{"formula": "Ru₂B₃", "sg": "P6₃/mmc, hexagonal", "case": "gallium at the boron position (Ga_B) (3-fold site), 4.17% Ga", "xc": "r²SCAN", "DOS within ~0.4 eV of E_F [states/eV per atom]": 0.206}
{"formula": "Ta2VRu5", "sg": "Pbam", "case": "neutral Ta-on-V antisite, 32-atom cell", "xc": "BEEF-vdW", "DOS within ~0.4 eV of E_F [states/eV per atom]": 0.559}
{"formula": "Hf₅TiN₆", "sg": "R32, rhombohedral", "case": "zirconium at the hafnium position (Zr_Hf) (site 1 of 2), 1 in 20", "xc": "HSE06", "DOS within ~0.4 eV of E_F [states/eV per atom]": 0.217}
{"formula": "La₂Cr₂CSi₂", "sg": "I4/mmm, tetragonal", "xc": "rMS-RPBEl", "DOS within ~0.4 eV of E_F [states/eV per atom]": 0.708}
{"formula": "Zr₅TaRu₈Ga₂", "sg": "P2/m, monoclinic", "xc": "r²SCAN", "DOS within ~0.4 eV of E_F [states/eV per atom]": 0.279}
{"formula": "Mn₄Co₅Ni", "sg": "P4/mmm, tetragonal", "xc": "AM05", "DOS within ~0.4 eV of E_F [states/eV per atom]": 1.229, "spin polarisation near the Fermi level [%]": 10.71, "largest on-site spin moment [μB]": 2.812}
{"formula": "RhPd₃Ge₄", "sg": "Pm, monoclinic", "case": "neutral interstitial palladium (Pdᵢ), 32-atom cell", "xc": "r²SCAN", "DOS within ~0.4 eV of E_F [states/eV per atom]": 0.260}
{"formula": "LaPt2Zn3", "sg": "P6/mmm", "case": "Ni substituting for Zn, 1 in 18", "xc": "PBEsol", "DOS within ~0.4 eV of E_F [states/eV per atom]": 0.471}
{"formula": "Hf₃Zr₄TiN₈", "sg": "R3̄m, rhombohedral", "case": "selenium at the nitrogen position (Se_N) (next to 3 Hf and 3 Zr), 1 in 16", "xc": "HSE06", "DOS within ~0.4 eV of E_F [states/eV per atom]": 0.280}
{"formula": "LaGa₂", "sg": "Fd3̄m, cubic", "xc": "r²SCAN", "DOS within ~0.4 eV of E_F [states/eV per atom]": 0.487}
{"formula": "AuCu₄Sn₃", "sg": "Pmm2, orthorhombic", "xc": "HSEsol", "DOS within ~0.4 eV of E_F [states/eV per atom]": 0.345}
{"formula": "YScSn", "sg": "P4/nmm", "case": "neutral Sc-on-Sn antisite, 24-atom cell", "xc": "PBEsol", "DOS within ~0.4 eV of E_F [states/eV per atom]": 1.125}
{"formula": "Zr₄PN₂", "sg": "Cmcm, orthorhombic", "xc": "BEEF-vdW", "DOS within ~0.4 eV of E_F [states/eV per atom]": 0.468}
{"formula": "MgScRh4", "sg": "F-43m", "case": "neutral H interstitial, 24-atom cell", "xc": "v2-sregTM", "DOS within ~0.4 eV of E_F [states/eV per atom]": 0.740}
{"formula": "Be₁₇Zr₂", "sg": "R3̄m, rhombohedral", "case": "yttrium at the zirconium position (Y_Zr), 1 in 4", "xc": "vdW-DF3-opt1", "DOS within ~0.4 eV of E_F [states/eV per atom]": 0.167}
{"formula": "Zr3TiO", "sg": "Pm-3m", "case": "neutral O vacancy, 35-atom cell", "xc": "HSE06", "DOS within ~0.4 eV of E_F [states/eV per atom]": 0.684}
{"formula": "Y₅Ge₃", "sg": "P6₃/mcm, hexagonal", "xc": "r2SCAN+SOC", "DOS within ~0.4 eV of E_F [states/eV per atom]": 0.529}
{"formula": "Sr₃ZnN", "sg": "R3̄m, rhombohedral", "case": "aluminum at the zinc position (Al_Zn), 1 in 7", "xc": "HSE06", "DOS within ~0.4 eV of E_F [states/eV per atom]": 0.568}
{"formula": "Zr₃Ti₂NbN₆", "sg": "P3m1, trigonal", "case": "carbon at the nitrogen position (C_N) (site 3 of 6), 16.7% C", "xc": "LDA", "DOS within ~0.4 eV of E_F [states/eV per atom]": 0.361}
{"formula": "CaMgLaAg", "sg": "P4mm, tetragonal", "xc": "HSE12s", "DOS within ~0.4 eV of E_F [states/eV per atom]": 0.732}
{"formula": "Ba₂Nb₅O₉", "sg": "P4/mmm, tetragonal", "xc": "SOGGA", "DOS within ~0.4 eV of E_F [states/eV per atom]": 0.198}
{"formula": "BaNb₄O₆", "sg": "P4/mmm, tetragonal", "xc": "HSE06", "DOS within ~0.4 eV of E_F [states/eV per atom]": 0.160}
{"formula": "La₂Rh₃AuSb₄", "sg": "C222, orthorhombic", "case": "zirconium at the lanthanum position (Zr_La), 1 in 6", "xc": "r2SCAN+SOC", "DOS within ~0.4 eV of E_F [states/eV per atom]": 0.424}
{"formula": "MgScIr₄Ga₂", "sg": "P4/mmm, tetragonal", "case": "tin at the gallium position (Sn_Ga) (site 2 of 2), 25% Sn", "xc": "HSE03", "DOS within ~0.4 eV of E_F [states/eV per atom]": 0.116}
{"formula": "MgIn₇", "sg": "Fm3̄m, cubic", "xc": "HSE06", "remark": "doubtful", "DOS within ~0.4 eV of E_F [states/eV per atom]": 0.478}
{"formula": "Nb₅Cr", "sg": "Cmmm, orthorhombic", "xc": "HSE06", "DOS within ~0.4 eV of E_F [states/eV per atom]": 1.015}
{"formula": "Sc₂NbSi₂", "sg": "P4/mbm, tetragonal", "xc": "BLYP", "DOS within ~0.4 eV of E_F [states/eV per atom]": 0.857}
{"formula": "Zr₄C₃P", "sg": "P6₃/mmc, hexagonal", "case": "titanium at the zirconium position (Ti_Zr) (6-fold site), 1 in 24", "xc": "r²SCAN", "DOS within ~0.4 eV of E_F [states/eV per atom]": 0.198}
{"formula": "Hf₃Te₂", "sg": "I4/mmm, tetragonal", "case": "aluminum at the hafnium position (Al_Hf) (10-fold site), 16.7% Al", "xc": "HSE06+D3(BJ)", "DOS within ~0.4 eV of E_F [states/eV per atom]": 0.351}
{"formula": "BaCaMg", "sg": "I4mm", "case": "Ag substituting for Mg, 1 in 9", "xc": "HSE06", "DOS within ~0.4 eV of E_F [states/eV per atom]": 0.901}
{"formula": "Y₅Ni₂As", "sg": "Fmmm, orthorhombic", "case": "neutral interstitial yttrium (Yᵢ), 32-atom cell", "xc": "HSE06", "DOS within ~0.4 eV of E_F [states/eV per atom]": 0.623}
{"formula": "Ge₇Si₄C₃", "sg": "Cm, monoclinic", "xc": "r2SCAN+rVV10", "DOS within ~0.4 eV of E_F [states/eV per atom]": 0.078}